Simulation summary

[PET-MAD-S 1.6 (machine-learned potential)] rocksalt titanium carbide (No. 225), [001] axis strained uniaxially by -0.75%: strain energy Es = 0.840 meV per atom, axial stress under uniaxial loading (tensile positive) = -3.509 GPa
[r2SCAN+rVV10+SOC] SbS2 (No. 12), biaxially strained by +0.5% in the (001) plane: strain energy Es = 0.335 meV per atom, direction-averaged in-plane stress σip (positive for tension) = 0.459 GPa
[DFT-PBEsol] Ta2O5 (tantalum pentoxide) (No. 65), strained +5.4% in shear between [100] and [010]: strain energy Es = 1.632 meV per atom, τ = 0.774 GPa
[GFN1-xTB (tight binding)] GaAl2PAs2 (No. 119), +2% strain along the [001] axis, no transverse cell relaxation: strain energy Es = 2.502 meV per atom, axial stress under uniaxial loading (tensile positive) = 1.787 GPa
[AM05] cubic cesium potassium antimonide, biaxially strained by -2% in the (001) plane: strain energy Es = 2.252 meV per atom, direction-averaged in-plane stress σip (positive for tension) = -0.440 GPa
[MACE-MPA-0 (machine-learned potential)] Pd (palladium) (No. 225), [110] axis strained uniaxially by +3.6%: strain energy Es = 6.107 meV per atom, axial stress under uniaxial loading (tensile positive) = 3.120 GPa
[rev-vdW-DF2] rhombohedral boron nitride, biaxially strained by +2% in the (0001) plane, cell otherwise fixed: strain energy Es = 22.57 meV per atom, direction-averaged in-plane stress σip (positive for tension) = 19.57 GPa
[MACE-MPA-0 (machine-learned potential)] SrAuSb (No. 187), [11-20] axis strained uniaxially by +0.8%: strain energy Es = 0.454 meV per atom, axial stress under uniaxial loading (tensile positive) = 0.630 GPa
[MEAM (force field)] PdCu4 (I4/m), +2.25% uniaxial strain along [001]: strain energy Es = 1.473 meV per atom, axial stress under uniaxial loading (tensile positive) = 1.813 GPa
[DFT-r2SCAN] AlP (aluminum phosphide) (No. 136), biaxially strained by +3% in the (100) plane: strain energy Es = 17.04 meV per atom, direction-averaged in-plane stress σip (positive for tension) = 4.367 GPa
[PET-OMat-S (machine-learned potential)] Au4AgSn3 (No. 25), +2% strain along the [001] axis, no transverse cell relaxation: strain energy Es = 2.197 meV per atom, axial stress under uniaxial loading (tensile positive) = 1.473 GPa
[DFT-r2SCAN] ordered Ge0.25Si0.75 (No. 10), biaxially strained by -1.5% in the (010) plane: strain energy Es = 6.367 meV per atom, direction-averaged in-plane stress σip (positive for tension) = -3.323 GPa
[PET-OMat-S (machine-learned potential)] TaCu2In (No. 225), biaxially strained by +1% in the (110) plane: strain energy Es = 1.988 meV per atom, direction-averaged in-plane stress σip (positive for tension) = 1.996 GPa
[DFT-PBEsol] 2H-copper aluminum oxide, biaxially strained by -3.6% in the (11-20) plane, cell otherwise fixed: strain energy Es = 47.53 meV per atom, direction-averaged in-plane stress σip (positive for tension) = -23.31 GPa
[MACE-MPA-0 (machine-learned potential)] Cu2CdGeSe3Te (No. 8), [010] axis strained uniaxially by +0.5%: strain energy Es = 0.099 meV per atom, axial stress under uniaxial loading (tensile positive) = 0.249 GPa
[DFT-r2SCAN] BeHg2Zn2Se5 (No. 119), [100] axis strained uniaxially by +1.2%: strain energy Es = 0.711 meV per atom, axial stress under uniaxial loading (tensile positive) = 0.787 GPa
[DFT-r2SCAN] AcHgO6I (No. 149), biaxially strained by +2% in the (10-10) plane: strain energy Es = 4.432 meV per atom, direction-averaged in-plane stress σip (positive for tension) = 2.244 GPa
[BEEF-vdW] MgCN2 (R-3m), +2.25% shear strain between [11-20] and [1-100]: strain energy Es = 0.914 meV per atom, τ = 1.129 GPa
[DFT (LDA)] wurtzite GaAs (P63mc), -1.5% biaxial strain in the (11-20) plane: strain energy Es = 5.147 meV per atom, direction-averaged in-plane stress σip (positive for tension) = -2.449 GPa
[MACE-MPA-0 (machine-learned potential)] Bi2O2Te (bismuth oxytelluride) (No. 139), biaxially strained by -0.8% in the (001) plane: strain energy Es = 1.321 meV per atom, direction-averaged in-plane stress σip (positive for tension) = -1.298 GPa
[WC] NaCl-type barium telluride, biaxially strained by +1.5% in the (001) plane: strain energy Es = 4.435 meV per atom, direction-averaged in-plane stress σip (positive for tension) = 1.099 GPa
[DFT-r2SCAN] YWN3 (Pm), +2.4% biaxial strain in the (001) plane, other dimensions held: strain energy Es = 14.99 meV per atom, direction-averaged in-plane stress σip (positive for tension) = 6.456 GPa
[DFT-r2SCAN] ThCdNAs (No. 166), [11-20] axis strained uniaxially by +0.75%: strain energy Es = 0.454 meV per atom, axial stress under uniaxial loading (tensile positive) = 0.921 GPa
[DFT-r2SCAN] NaLiAu2Pb2Te4 (P2), -3% uniaxial strain along [100], other dimensions held: strain energy Es = 4.103 meV per atom, axial stress under uniaxial loading (tensile positive) = -1.411 GPa